Calculated properties

N<sub>2</sub> on NH/Mo(110) at a precoverage of 12.5 NH/nm², 1.12 nm² of surface per periodic cell by rev-vdW-DF2 -> shortest N-Mo distance (adsorbate N, surface Mo) 2.06 Å, intra-adsorbate N–N bond length 1.13 Å